Calculated properties

r2SCAN meta-GGA gives PtPd<sub>6</sub>Rb<sub>7</sub>F<sub>21</sub> in #148 a density of 5.43 g/cm3, an energy above the lowest-energy combination of other phases of 46 meV atom⁻¹ and a cohesive energy (E<sub>coh</sub>) of 3.64 eV atom⁻¹.

r2SCAN meta-GGA predicts that Sr2CrRuO6 in Cmc21 has a density of 5.72 g/cm3, an energy above the lowest-energy combination of other phases of 25 meV atom⁻¹ and a cohesive energy (E<sub>coh</sub>) of 5.44 eV atom⁻¹.

r2SCAN meta-GGA predicts that CrMnCuO<sub>4</sub> in #74 has a density of 5.51 g/cm3, an energy above the lowest-energy combination of other phases of -1 meV atom⁻¹ and a cohesive energy (E<sub>coh</sub>) of 5.01 eV atom⁻¹.

r2SCAN+rVV10 gives dirubidium peroxide (Rb<sub>2</sub>O<sub>2</sub>) in #71 a density of 3.92 g/cm3, an energy above the lowest-energy combination of other phases of -105 meV atom⁻¹ and a cohesive energy (E<sub>coh</sub>) of 3.02 eV atom⁻¹. As measured, it has a density of 3.65 g/cm³ (273 K).

r2SCAN+U gives TiInRbF<sub>6</sub> in #216 a density of 3.82 g/cm3 and an energy above the lowest-energy combination of other phases of 46 meV atom⁻¹.

r2SCAN+D4 gives P<sub>2</sub>Cl<sub>6</sub>O in #2 a density of 1.99 g/cm3 and an energy above the lowest-energy combination of other phases of 14 meV atom⁻¹.

r2SCAN meta-GGA gives lithium borofluoride (LiBF<sub>4</sub>) in #9 a density of 1.74 g/cm3, an energy above the lowest-energy combination of other phases of 14 meV atom⁻¹ and a cohesive energy (E<sub>coh</sub>) of 5.04 eV atom⁻¹. As measured, LiBF4 (P3121) has a density of 1.967 g/cm³.

r2SCAN+rVV10 gives La<sub>4</sub>CaTe<sub>7</sub> in #164 a density of 5.36 g/cm3, an energy above the lowest-energy combination of other phases of 135 meV atom⁻¹ and a cohesive energy (E<sub>coh</sub>) of 4.81 eV atom⁻¹.

r2SCAN meta-GGA predicts that ReNa<sub>2</sub>O<sub>4</sub>Cl in #81 has a density of 3.12 g/cm3, an energy above the lowest-energy combination of other phases of 140 meV atom⁻¹ and a cohesive energy (E<sub>coh</sub>) of 4.67 eV atom⁻¹.

r2SCAN meta-GGA gives SrLaCuCrO5 in C2/m a density of 6.13 g/cm3, an energy above the lowest-energy combination of other phases of 46 meV atom⁻¹ and a cohesive energy (E<sub>coh</sub>) of 5.63 eV atom⁻¹.

r2SCAN+rVV10 predicts that Mn6PtSn6 in Amm2 has a density of 8.17 g/cm3, an energy above the lowest-energy combination of other phases of 118 meV atom⁻¹, a cohesive energy (E<sub>coh</sub>) of 3.73 eV atom⁻¹ and a density of states at the Fermi level of 0.62 per eV per atom.

r2SCAN+rVV10 gives VAg<sub>2</sub>KS<sub>4</sub> in #121 a density of 3.95 g/cm3, an energy above the lowest-energy combination of other phases of 19 meV atom⁻¹ and a cohesive energy (E<sub>coh</sub>) of 3.83 eV atom⁻¹.

r2SCAN meta-GGA gives CuNi<sub>4</sub>Mn<sub>2</sub>Sb in #139 a density of 8.61 g/cm3, a cohesive energy (E<sub>coh</sub>) of 4.06 eV atom⁻¹ and a density of states at the Fermi level of 0.592 per eV per atom.

r2SCAN+U gives rhombohedral CoZrF6 in R-3 a density of 3.63 g/cm3 and an energy above the lowest-energy combination of other phases of 21 meV atom⁻¹.

r2SCAN meta-GGA predicts that In<sub>2</sub>CdRbP<sub>3</sub> in #156 has a density of 4.50 g/cm3, an energy above the lowest-energy combination of other phases of 36 meV atom⁻¹ and a cohesive energy (E<sub>coh</sub>) of 2.78 eV atom⁻¹.

DFT (PBE) predicts that ErRhGa in Pnma has a density of 10.03 g/cm3, an energy above the lowest-energy combination of other phases of -64 meV atom⁻¹ and a density of states at the Fermi level of 0.58 per eV per atom.

r2SCAN meta-GGA predicts that BaBi2O6 in P-31m has a density of 6.87 g/cm3, an energy above the lowest-energy combination of other phases of -10 meV atom⁻¹ and a cohesive energy (E<sub>coh</sub>) of 4.12 eV atom⁻¹.

r2SCAN meta-GGA gives LiSiB in #216 a density of 2.45 g/cm3, an energy above the lowest-energy combination of other phases of 38 meV atom⁻¹ and a cohesive energy (E<sub>coh</sub>) of 4.32 eV atom⁻¹.

r2SCAN meta-GGA gives AuHgSBr in #11 a density of 7.38 g/cm3, an energy above the lowest-energy combination of other phases of 54 meV atom⁻¹ and a cohesive energy (E<sub>coh</sub>) of 2.33 eV atom⁻¹.

r2SCAN+D4 predicts that tantalum oxide trifluoride (TaOF<sub>3</sub>) in #217 has a density of 6.17 g/cm3 and an energy above the lowest-energy combination of other phases of 130 meV atom⁻¹.

r2SCAN meta-GGA gives CrTaSi in #62 (no spin) a density of 10.47 g/cm3, a cohesive energy (E<sub>coh</sub>) of 5.76 eV atom⁻¹ and a density of states at the Fermi level of 0.871 per eV per atom.

r2SCAN meta-GGA gives ReAgBa<sub>2</sub>O<sub>6</sub> in #225 a density of 7.34 g/cm3, an energy above the lowest-energy combination of other phases of 20 meV atom⁻¹ and a cohesive energy (E<sub>coh</sub>) of 5.34 eV atom⁻¹.

r2SCAN+U gives KCoCl3 in Pnma a density of 2.95 g/cm3 and an energy above the lowest-energy combination of other phases of 25 meV atom⁻¹.

DFT (PBE) gives BeLiH<sub>3</sub> in #15 a density of 0.80 g/cm3, an energy above the lowest-energy combination of other phases of 17 meV atom⁻¹ and a cohesive energy (E<sub>coh</sub>) of 2.64 eV atom⁻¹.